crystal & symmetry & case & theory & remark & result \\
\hline
Pt2IrW3 & No. 123 & - & OFR2 & - & formation energy -0.2 eV atom⁻¹ \\
In3GaSe2S2 & R3m & -1.5% uniaxial strain along [11-20] & HSE06+D3(BJ) & without LO-TO splitting & highest optical phonon frequency at Γ 305 cm-1 \\
AlRbSi & No. 194 & - & DFT-r2SCAN & - & average volume per atom 30 A^3/atom \\
ScSbSe3 & P21/m & - & optB86b-vdW & - & calculated direct gap Eg,dir 0.834 eV \\
In2MgS4 & No. 111 & - & BLYP & - & elastic tensor component C33 43.47 GPa; elastic tensor component C44 23.73 GPa; Poisson's ratio (Voigt–Reuss–Hill average) 0.261; longitudinal wave velocity of the polycrystalline aggregate 4.115 km/s; aggregate shear-wave velocity VS 2.339 km/s; Debye temperature from elastic wave velocities 256.4 K \\
Li2GeMoN4 & No. 82 & +2% biaxial strain parallel to (001) & DFT-HSE06 & - & calculated E_gap 2.8 eV \\
Ga2ZnGeO6 & No. 164 & - & HLE17 & doubtful: the gap is so narrow that the bands may be inverted & electron effective mass m* 0.43 mₑ \\
Ga5P4Sb & Imm2 & +1% biaxial strain in the (100) plane & PET-MAD-S 1.6 (machine-learned potential) & - & average volume per atom 22 A^3/atom \\
Ra2AsI & No. 166 & uniaxial strain ε = -2% along [11-20] & PET-MAD-S 1.6 (machine-learned potential) & - & E(ε) − E(0) 1.549 meV atom⁻¹; σ_uniaxial (tensile > 0) -0.485 GPa \\
ordered Cd0.8Hg0.2Se0.2Te0.8 & No. 82 & - & DFT-PBEsol & - & Debye temperature from elastic wave velocities 158.3 K \\
Co2Ca2BSi & No. 71 & -2% biaxial strain parallel to (100) & DFT-r2SCAN & - & calculated E_gap 0.0 eV \\
Zn5CuNi2 & No. 139 & - & DFT-r2SCAN & - & density of states within about 0.2 eV of the Fermi energy 0.384 states/eV per atom \\